DFT results

1. W2Ta(10-10) surface (P-3m1), film thickness 15.8 Å: DFT-r2SCAN calculated band gap Eg 0.00 eV
2. ordered Sn0.25Si0.25Ge0.5 (P-4m2), Sn_i (q = 0), 32-atom simulation cell, with respect to the elemental phases: DFT (LDA) E_form 2.88 eV
3. ordered Sc0.75In0.25N (C2/m): DFT-PBEsol average volume per atom 11.6 A^3/atom
4. SiO2 (silica) (P1): DFT-HSE06 calculated largest energy gap near the Fermi level 7.467 eV, calculated ε(lowest unoccupied) − ε(highest occupied) 7.467 eV; vs experimental value: SiO2 (amorphous, fused silica): band gap 9.0 eV (298 K)